Computed values

- freestanding Hf0.5Zr0.5O2 membrane with (010) faces and 8 cation layers, derived from the polar oIII polymorph (Pca2_1), polar axis along c, alternating Hf and Zr planes, 2 H2O adsorbed per 27 Å² surface cell on each side: r2SCAN on r2SCAN+rVV10 geometries (remark: not checked against measurements) energy relative to the bulk monoclinic (P21/c) phase and free H2O at 0 K 25.9 meV per cation, energy of the crystal that it was cut from relative to the bulk monoclinic (P21/c) phase 54.6 meV per cation
- t-ZrO2 (100) slab in vacuum (P42/nmc, 8 cation layers), orientation given for a 3.6 × 3.6 × 5.2 Å bulk cell, each surface carrying 5 adsorbed H2O per 37 Å²: r2SCAN on r2SCAN+rVV10 geometries (remark: not checked against measurements) energy relative to the bulk monoclinic (P21/c) phase and free H2O at 0 K -138.1 meV per cation, energy of the crystal that it was cut from relative to the bulk monoclinic (P21/c) phase 79.8 meV per cation
- free-standing (100) slab of antipolar orthorhombic (Pbca) HfO2 with 6 cation layers, orientation given for a 10.0 × 5.2 × 5.0 Å bulk cell, each surface carrying 2 adsorbed H2O per 26 Å²: PBEsol on r2SCAN+rVV10 geometries (remark: not checked against measurements) energy relative to the bulk monoclinic (P21/c) phase and free H2O at 0 K 0.0 meV per cation, energy of the crystal that it was cut from relative to the bulk monoclinic (P21/c) phase 42.3 meV per cation